compound	symmetry	method	remark	result
trigonal Cs$_{2}$SnH$_{6}$	No. 164	DFT-LDA	doubtful	hole mass (harmonic mean over directions) 0.691 m_e
monoclinic Hf$_{2}$TiS$_{4}$Se$_{2}$	No. 8	r2SCAN+rVV10	-	hole mass (harmonic mean over directions) 0.302 m_e
LiHfPdGa	F-43m	r2SCAN meta-GGA	-	hole mass (harmonic mean over directions) 0.517 m_e
Rb2ZnI3Cl	Immm	EV93	doubtful	hole mass (harmonic mean over directions) 1.883 m_e
monoclinic Cd$_{2}$HgSe$_{2}$S	No. 8	r2SCAN meta-GGA	-	hole mass (harmonic mean over directions) 0.192 m_e; highest zone-centre vibration of the computed cell 266.1 cm⁻¹
triclinic RbAsCl$_{3}$F	No. 1	DFT-LDA	doubtful	hole mass (harmonic mean over directions) 2.860 m_e
Cs2RbBr3F6	C2/m	HSE06 hybrid DFT	-	hole mass (harmonic mean over directions) 3.502 m_e; highest zone-centre vibration of the computed cell 474.6 cm⁻¹; energy of mixing from RbBrF2 and CsBrF2 in the R-3m structure 0.344 meV/atom
monoclinic Cd$_{3}$PCl$_{3}$	No. 6	DFT (PBEsol)	-	hole mass (harmonic mean over directions) 0.334 m_e; shear modulus (Hill average) 7.01 GPa; Young's modulus (Hill average) 18.59 GPa; Poisson's ratio (Hill average) 0.325; longitudinal speed of sound in a polycrystal 2.691 km/s
tetragonal AgBSiO$_{4}$	No. 82	r2SCAN meta-GGA	doubtful	hole mass (harmonic mean over directions) 3.599 m_e
Na2HfO3	C2/c	DFT (PBEsol)	doubtful: two programs disagree under PBEsol	hole mass (harmonic mean over directions) 2.710 m_e
tetragonal Fr$_{2}$PI$_{4}$Br	No. 107	r2SCAN+D3(BJ)-ATM	-	hole mass (harmonic mean over directions) 1.287 m_e; energy of mixing from Fr2PBr5 and Fr2PI5 in the I4mm structure 2.532 meV/atom
monoclinic MgGaInSe$_{2}$Te$_{2}$	No. 5	r2SCAN+rVV10	doubtful	hole mass (harmonic mean over directions) 0.289 m_e
monoclinic Pb$_{2}$ZnSn$_{3}$Se$_{6}$	No. 12	DFT (PBEsol)	-	hole mass (harmonic mean over directions) 0.260 m_e
trigonal Ca$_{2}$MgH$_{6}$	No. 164	WC	-	hole mass (harmonic mean over directions) 0.363 m_e
orthorhombic KPbF$_{3}$	No. 59	r2SCAN meta-GGA	doubtful	hole mass (harmonic mean over directions) 2.486 m_e
Rb2HfFBr5	I4mm	r2SCAN meta-GGA	doubtful	hole mass (harmonic mean over directions) 1.036 m_e
TiAuAl	F-43m	DFT-LDA	doubtful	hole mass (harmonic mean over directions) 0.364 m_e
rhombohedral Li$_{4}$SrSb$_{2}$	No. 166	r2SCAN meta-GGA	-	hole mass (harmonic mean over directions) 0.324 m_e
tetragonal ordered HgS$_{0.5}$Se$_{0.5}$	No. 122	AK13	doubtful: the gap is so narrow that the bands may be inverted	hole mass (harmonic mean over directions) 0.094 m_e
CuHg2GaSe2S2	P1	HISS	-	hole mass (harmonic mean over directions) 0.271 m_e; energy of mixing from CuHg2GaSe4 and CuHg2GaS4 in the I-4 structure 3.474 meV/atom
trigonal MgZn$_{3}$Se$_{2}$Te$_{2}$	No. 156	PBEsol+D3	-	hole mass (harmonic mean over directions) 0.248 m_e
Y2PbSnO6	R-3	TM	doubtful	hole mass (harmonic mean over directions) 9.253 m_e
rhombohedral ZrGe$_{4}$SiN$_{8}$	No. 160	r2SCAN meta-GGA	-	hole mass (harmonic mean over directions) 0.981 m_e
monoclinic Ra$_{3}$SrCa$_{2}$Se$_{3}$Te$_{3}$	No. 8	N12	-	hole mass (harmonic mean over directions) 0.434 m_e